Calculated properties

r2SCAN predicts that Cd3Mg3Se5Te (P3m1) (-0.8% strain applied along the [0001] axis) has a V/N of 28.5 A^3/atom.